* SrNiPtGe (P2/c), 2 + 2 superlattice: AM05 (remark: doubtful: it includes the strain energy of another functional's geometry) heat of formation -0.52 eV/atom
* Mn4Al2InGa (P4/mmm), 1 + 1 superlattice: DFT-HSE06 (remark: doubtful: it includes the strain energy of another functional's geometry) heat of formation 0.11 eV/atom
* SrAuZn (Pnma): DFT-r2SCAN heat of formation -0.61 eV/atom
* HfNbCS (P6̄m2): DFT-PBEsol heat of formation -1.21 eV/atom